DFT results

Q: What does LDA give for MoCo3 (I4/mmm)?
A: The net spin moment is 0.34 μB/atom.

Task: estimate the PBEsol result for YCo5 (P6/mmm) (-2% uniaxial strain along [11-20]).
Answer: net spin moment 1.13 μB/atom
When unstrained YCo5 (P6/mmm) is measured, the saturation moment per atom is 1.38 μB.

Task: estimate the HSE06 result for MgAg2MnO4 (P2/m) ((001) in-plane biaxial strain of -2.25%).
Answer: net spin moment 0.38 μB/atom

Q: What does MS0 give for Mn3Pt2Fe3 (R-3m) (P = 4.5 GPa) (remark: not the ground state; doubtful: the cells may be in different spin or electronic states, so their differences needn't come from the stated change)?
A: The net spin moment is 1.91 μB/atom.